Calculated properties

r2SCAN on r2SCAN+rVV10 geometries run on a free-standing (100) film of 6 cation layers cut from polar orthorhombic (Pca21) HfO2, polar axis c, 1×2 cell, bare, doped with 2 In for Hf and 1 O vacancy per 51 Å² cell, dopants in the second cation layer (remark: the same calculation in r2SCAN+rVV10 missed its lab check; the doped film is only metastable with the dopants in the middle; includes a rearrangement of a face with the dopants in the middle) finished: In dopant segregation energy referenced to the mid-film position, negative for favorable segregation = -0.139 eV per In
optB88-vdW//rev-vdW-DF2 run on Ni(Me-amd)2 adsorbed on Al-terminated Ni2Al3(10-11), Me-amd: N,N'-dimethylacetamidinate (remark: the same calculation in rev-vdW-DF2 missed its lab check; some starts fell apart, so it may be short-lived) finished: adsorbate binding energy (negative = attractive) = -5.56 eV, formation energy referenced to solid Ni and gas-phase CH₄, NH₃ and H₂ = 4.65 eV
binary-encounter-Bethe (BEB) theory on G0W0 levels//ωB97X-D3(BJ) run on gaseous AlMe(tBu), name: (tert-butyl)(methyl)aluminium (remark: not checked against measurements) finished: 50 eV total electron ionisation (EI) cross-section = 18.7 Å², 70 eV total electron ionisation (EI) cross-section = 19.2 Å², 100 eV total electron ionisation (EI) cross-section = 18.2 Å², 200 eV total electron ionisation (EI) cross-section = 13.9 Å², 500 eV total electron ionisation (EI) cross-section = 7.94 Å², 1000 eV total electron ionisation (EI) cross-section = 4.76 Å²
ωB97M-V/C-PCM//B3LYP-D4 run on the aqueous cleavage of the Ge-Si bond of GeH2(OH)-SiH3 (a cluster model of SiGe) by OH⁻ with N(CH3)4⁺, 3 further explicit waters, etchant at 1 mol/L, its parts already together, associative path (remark: this method missed its lab check; ωB97M-V's barriers for Ge and SiGe are far above those from measured etch rates) finished: Gibbs energy of activation at 25 °C taken as the largest increase from the reactants or any preceding minimum = 75.4 kJ mol⁻¹, lg(k/s⁻¹) per bond from Eyring theory at 25 °C and c(preassociated etchant) = 1 mol/L = -0.4
PBEsol on HSE06 geometries run on alpha-Al₂O₃ (#167), interstitial gold, charge 0, spin 1/2, about C1 symmetry, nucleus: O with 3 Al at 1.82 to 1.95 Å and 1 Au at 2.23 Å, 2.23 Å from the atom with the most spin (remark: this charge is never the stable one) finished: Fermi contact hyperfine coupling a_iso of ¹⁷O = -89.1 MHz, anisotropic part b of the ¹⁷O hyperfine interaction (A∥ = a_iso + 2b) = -23.0 MHz, quadrupolar coupling constant χ of oxygen-17 = 1.69 MHz, Voronoi spin population of the atom = 0.139 electrons
PBEsol ΔSCF on HSE06 geometries run on bilayer of a-Al₂O₃ on top of a-SiO₂, Al atom (bonded to 3 O at 1.74 to 1.82 Å and 2 Al at 2.54 to 2.84 Å; 1.5 Å from the defect's centre; 4.3 Å into the amorphous Al2O3 from the interface) at an O vacancy (charge 0; 3.7 Å into the amorphous Al2O3 from the interface) in a stack (remark: atoms' shifts narrowly missed their lab check; one small model of the interface; the frozen core made Al's shifts 12% off in test molecules) finished: Al 2p core-level shift relative to the same atom in the defect-free structure = -0.55 eV, ΔEB^initial(Al 2p) vs. the same atom without the defect = -0.05 eV, final-state contribution to the Al 2p core-level shift relative to the same atom without the defect = -0.50 eV
binary-encounter-Bethe (BEB) theory on G0W0 levels//ωB97X-D3(BJ) run on gaseous Au(PMe3), name: (trimethylphosphine)gold (remark: not checked against measurements) finished: maximum of the total ionization cross section σ_ion(E) for electron collisions = 21.5 Å², electron ionization (EI) cross-section peak energy = 68 eV
HSE06 ΔSCF on r2SCAN+rVV10 geometries run on F/AlN(0001) at θ = 0.75 F per surface Al, Br atom (bonded to Al of the surface; accepting an H bond from F) of reacted HBr (split into Br (on Al) and H (on F)), coverage 1.00 per nm² (remark: not checked against measurements; the slab has an unscreened polarization field; other products may be lower) finished: EB(Br 3d5/2) − EB(Br 3d5/2, Br bonded to H in HBr gas) = -1.48 eV
harmonic transition-state theory on optB88-vdW//rev-vdW-DF2 run on reaction Ru(Me-amd)2(CO)2* → Ru(Me-amd)(CO)2* + Me-amd* on Ru(0001), Me-amd: N,N'-dimethylacetamidinate (remark: the same calculation in rev-vdW-DF2 missed its lab check on barriers; DFT didn't follow the whole path) finished: log10 of the forward rate constant in s⁻¹ at 200 °C = 11.4
HSE06+D3(BJ)//r2SCAN+rVV10 run on a 6-atom Sn cluster on Si(100)-(2×1), with one H on each dimer atom, lowest form found, unreacted with the surface (remark: the same calculation in r2SCAN+rVV10 missed its lab check; the intact adatom is only metastable) finished: Eb = [n E_adatom/slab − E_cluster/slab − (n − 1) E_slab]/n = 1.62 eV
r2SCAN on r2SCAN+rVV10 geometries run on amorphous InGaZnO4, reaction Zn-O + H2 → Zn-H + H-O of one molecule with one Zn-O bond, at one 1.99 Å bond picked for a low product, with the attacked Zn bonded to 4 O, and the leaving O to 1 Ga, 1 Zn and 1 In at angles of 100° and 116° to the bond (remark: the same calculation in r2SCAN+rVV10 missed its lab check on reaction energies; a learned potential made the glass; other bonds change too; the search is unsure in glasses with a metal; reducing the cations instead may be far more favourable; includes a lasting rearrangement of the glass) finished: product-state energy with the free molecule plus empty glass as the zero of energy (negative = more stable) = -0.20 eV
LDA run on antipolar orthorhombic (Pbca) HfO2 with La on 6.25% of the cation sites and compensating vacancies on 1.56% of the O sites, clamped to the polar phase's (111) plane at -2% biaxial strain, in its own lowest orientation, one quasi-random Hf30La2O63 cell (remark: not checked against measurements) finished: energy referenced to the polar Pca21 film = -7.8 meV per formula unit
r2SCAN run on GaSb (F-43m) at a substitutional Sn doping level of 2.7×10²⁰ cm⁻³ (Ga-site dopant fraction x = 1.56%), periodic array of neutral dopants, at the undoped r2SCAN+rVV10 lattice, no spin-orbit coupling (remark: not checked against measurements; the sampled k-points may miss some valleys) finished: height of the Fermi level above the conduction band bottom in the undoped crystal with the same free-electron density and a uniform neutralising background = 0.422 eV
harmonic transition-state theory on r2SCAN+rVV10//rev-vdW-DF2 run on HCOOH(ads) → HCOO(ads) + H(ads) on the Pt(111) surface (remark: the same calculation in rev-vdW-DF2 missed its lab check on barriers) finished: log10 of the forward rate constant in s⁻¹ at 200 °C = 8.4, log10 of the forward rate constant in s⁻¹ at 300 °C = 9.2, log10 of the forward rate constant in s⁻¹ at 400 °C = 9.7, log10 of the reverse rate constant in s⁻¹ at 300 °C, per site at unit coverages = 6.3, log10 of the reaction probability per incident gas molecule at 300 °C = -0.5
r2SCAN+rVV10//rev-vdW-DF2 run on SiH₃CH₃ adsorbed on the Si-terminated (111) face of CoSi₂ after preadsorption of 1.8 PF₃ species per nm², 1.12 nm² cell (remark: the same calculation in rev-vdW-DF2 missed its lab check on clean surfaces) finished: adsorbate binding energy (negative = attractive) = -0.32 eV, adsorption energy penalty vs. the clean surface (positive = weaker binding) = -0.05 eV
PBEsol ΔSCF on r2SCAN+rVV10 geometries run on bare Al(111), Si atom (in SiH3; bonded to 3 H, and to Al of the surface) of the adsorbed product of the step SiH3(NiPr2) → SiH3* + NiPr2*, coverage 0.91 per nm² (remark: its lab check passed, but had no case like this; the product may have lower forms) finished: Si 2p3/2 binding energy (referenced to the Fermi level, calibrated to one measured line) = 99.49 eV
rev-vdW-DF2 with HSE06 band edges run on Si₂CN₄ (#41), titanium-for-carbon substitution, with the pure elements as reservoirs (remark: not converged with the cell's size; not checked against measurements) finished: defect formation energy E^f for a mid-gap Fermi level = -0.25 eV, ground-state defect charge for EF − EV = Eg/2 = 0.00 e
r2SCAN+rVV10 run on a-SiO₂ functionalized with OH at 4.1 groups/nm², O atom (in C3H7O2V; bonded to C and V; accepting an H bond from O) of the adsorbed product of the step O-H* + O-VO(OiPr)2* → (O)2VO(OiPr)* + iPrOH (earlier: VO(OiPr)3 binds at O-H and loses OiPr as iPrOH), coverage 0.69 per nm² (remark: one small patch, and a learned potential made the glass; the surface is metastable, as it has a lower form; the product may have lower forms) finished: interatomic distance between bonded O and C atoms = 1.46 angstrom, interatomic distance between bonded O and V atoms = 1.75 angstrom, H···A distance as acceptor A in O–H···A = 2.01 angstrom, height above the topmost non-hydrogen atom of the adsorbate-free surface = 1.1 angstrom
r2SCAN with HSE06 band edges run on ordered Mg₀.₂₅Zn₀.₇₅Se (#215), erbium-for-magnesium substitution, an ordered alloy (remark: this method missed its lab check) finished: highest stable charge state = 1 e, lowest stable charge state = 0.00 e
HSE06 on r2SCAN geometries run on amorphous In-Ga-Zn oxide (In:Ga:Zn = 2:1:3), O atom (bonded to 4 Zn; 3.05 Å from the defect) at an O vacancy (charge +2; the missing O was bonded to 1 In, 1 Ga and 2 Zn; nearest metals Zn at 2.2 Å, Ga at 2.3 Å, Zn at 2.4 Å, In at 2.6 Å and Zn at 3.4 Å) (remark: such values missed their lab check; a learned potential made the glass) finished: ¹⁷O quadrupole coupling C_Q (eQV_zz/h) = -1.86 MHz
r2SCAN run on HfB₂ (#191), V_Hf–N complex, N next to 2 B finished: ħω_min of the three N normal modes (frozen host) = 50 meV, intermediate ħω of the three localized N modes in a rigid host lattice = 69 meV, vibrational quantum hν of N in a rigid host (stiffest of three modes) = 79 meV
HSE06-D3(BJ)//r2SCAN+rVV10 run on adsorbate-free GaAs(110) at an in-plane lattice strain of +3.0%, neutral Si atom on Ga's site, 1.44 nm² cell (remark: r2SCAN+rVV10 missed its lab check; includes a rearrangement of the surface; its electronic state is in doubt) finished: 6th-to-3rd-layer segregation energy, negative when segregation is favoured = -0.31 eV
r2SCAN run on CuI (#216), in tension along [100], other stresses relaxed (remark: past the first instability in r2SCAN) finished: strain energy at 45% tensile strain = 460.2 meV atom⁻¹, strain energy at 47.5% tensile strain = 506.8 meV atom⁻¹, strain energy at 50% tensile strain = 554.6 meV atom⁻¹, strain energy at 52.5% tensile strain = 603.1 meV atom⁻¹, strain energy at 55% tensile strain = 652.4 meV atom⁻¹, strain energy at 57.5% tensile strain = 702.4 meV atom⁻¹
HSE06 on r2SCAN geometries run on In-Ga-O in the amorphous phase (In:Ga at. ratio 1:1), Ga atom (bonded to 5 O; 3.22 Å from the defect) at an O vacancy (charge +2; the missing O was bonded to 2 In and 1 Ga; nearest metals In at 2.1 Å, In at 2.7 Å, Ga at 3.0 Å, Ga at 3.0 Å and Ga at 3.2 Å) (remark: such values missed their lab check; a learned potential made the glass; includes a lasting rearrangement of the glass) finished: ⁷¹Ga quadrupolar coupling constant C_Q = -13.4 MHz
ωB97X-D3(BJ) run on encounter complex for gas-phase conversion of WOF₄ and SiH₂Cl₂ into WH(O)F₃ and SiHCl₂F by ligand exchange, singlet finished: r(W–F) of the scissile bond = 1.87 angstrom, W-F MBO (bond broken on reaction) = 0.93, r(Si–H) of the scissile bond = 1.47 angstrom, Si-H MBO (bond broken on reaction) = 0.95, tungsten–hydrogen distance for the bond that the reaction forms = 3.76 angstrom, Mayer bond order (MBO) of the W–H bond created during the reaction = 0.00
BEEF-vdW on rescaled rev-vdW-DF2 geometries run on single Cu-for-N substitution in the top atomic plane of a TiN(100) slab, Cu relaxes off the site (remark: the same calculation in rev-vdW-DF2 missed its lab check on pure metals) finished: E_sub(Cu_N), references solid Cu and gaseous NH₃ − 3/2 H₂ = 2.34 eV
r2SCAN run on Ga-Zn-O in the amorphous phase (Ga:Zn at. ratio 2:1), O atom (bonded to 3 Ga; 3.01 Å from the defect) at an O vacancy (charge 0; the missing O was bonded to 2 Ga and 1 Zn; nearest metals Ga at 1.5 Å, Ga at 1.5 Å, Zn at 2.3 Å, Ga at 2.9 Å and Ga at 3.3 Å) (remark: such values missed their lab check; a learned potential made the glass) finished: ¹⁷O quadrupole coupling C_Q (eQV_zz/h) = 5.77 MHz, η (EFG) = 0.27
r2SCAN+rVV10 run on BaTiO₃-based perovskite alloy with 1 Zn on the Ti sublattice and 2 La on the Ba sublattice per 8 formula units, lowest arrangement found, stress-free, space group Cm, pseudocubic axes a ≤ b ≤ c (remark: this method missed its lab check; the cell is polar, so this may be a frozen ferroelectric's response) finished: polar soft-mode frequency ωSM along a = 69 cm^-1, b-axis soft-mode frequency = 153 cm^-1, soft-mode frequency along the c axis = 153 cm^-1, fractional soft-mode contribution to ε_ion along a = 0.57, relative weight of the soft mode in the phonon part of the permittivity (E ∥ b) = 0.13, relative contribution of the soft mode to the lattice dielectric constant along c = 0.13
r2SCAN molecular dynamics run on HCl-dosed hydroxylated monoclinic HfO₂(-111) slab with 2.3 terminal and 2.3 bridging OH nm⁻² and 0.8 HCl nm⁻², recoil ejection of HfCl from the surface, kick along the outward normal to the group HfCl as a whole, which has 6 Hf-O bonds to the surface and whose Hf lies 2.41 Å below the highest atom, 1.31 nm² cell at 0 K, one trajectory after a recoil of 14.87 eV, the departing fragment being the kicked atoms with any ligands that hung on them, less any that have broken away (remark: may be off, as the trajectory didn't conserve energy well) finished: drag-back force on the escaping fragment at 14.8 fs = 5.37 eV/Å, drag-back force on the escaping fragment at 29.8 fs = 5.77 eV/Å, drag-back force on the escaping fragment at 47.8 fs = 5.53 eV/Å, drag-back force on the escaping fragment at 68.8 fs = 3.48 eV/Å, drag-back force on the escaping fragment at 94.3 fs = 5.63 eV/Å, drag-back force on the escaping fragment at 130.3 fs = 2.41 eV/Å
r2SCAN on HSE06 geometries run on rocksalt MgO, magnesium vacancy adjacent to an aluminum-for-magnesium substitution, charge 0, spin 1/2, about Cs symmetry, nucleus: O with 6 Mg at 2.08 to 2.14 Å, 2.94 Å from the atom with the most spin, mean of 2 alike (remark: HSE06, which gave the structure, may spread the hole too far; its structure isn't quite that of the measured centre; in a test radical the isotropic part was over 25% off the all-electron value) finished: Fermi contact hyperfine coupling a_iso of ¹⁷O = -3.20 MHz, anisotropic part b of the ¹⁷O hyperfine interaction (A∥ = a_iso + 2b) = -5.18 MHz
binary-encounter-Bethe (BEB) theory on Hartree-Fock orbitals with an ωB97M-V threshold run on gaseous LiMe, name: methyllithium (remark: this method missed its lab check) finished: maximum of the total ionization cross section σ_ion(E) for electron collisions = 6.31 Å²
HSE06 on r2SCAN geometries run on Ga-Zn-O in the amorphous phase (Ga:Zn at. ratio 1:2), O atom (bonded to 1 Ga and 2 Zn; 3.88 Å from the defect) at interstitial H (charge -1; as a hydroxyl; nearest metals Zn at 2.4 Å, Zn at 2.4 Å, Ga at 2.5 Å, Zn at 2.9 Å and Zn at 3.1 Å) (remark: such values missed their lab check; a learned potential made the glass; metals trap two of the electrons, and in HSE06 such forms are almost never as stable as charge +1; includes a lasting rearrangement of the glass) finished: ¹⁷O quadrupole coupling C_Q (eQV_zz/h) = 4.29 MHz